DFT results

Crystal  Space group  Case  Theory  Remark  Energy relative to the R3m ordering with 38% unlike pairs [meV atom⁻¹]
GaAlN2  R3m  R3m-type order, 50% pairs of dissimilar atoms  LDA  doubtful: it includes the strain energy of another functional's geometry  -0.953